Computed values

Crystal; System; Theory; Remark; Energy to remove a neutral F atom to infinity without relaxation [eV]
clean Si(100)-p(2×2) buckled-dimer surface after addition of 3.4 HF per nm²; recoil ejection of F from the surface, PKA: outermost F with 1 F–Si bond to the surface, direction: outward normal, cell: 1.18 nm², temperature: 0 K; DFT (r2SCAN); this method missed its lab check on differences between elements' cohesive energies; 5.80